First-principles data

Compound & Symmetry & Case & Method & Calculated bandgap [eV] \\
\hline
Zn3S2Te & I-4m2 & -4.5% biaxial strain in the (001) plane & HSEsol & 1.5 \\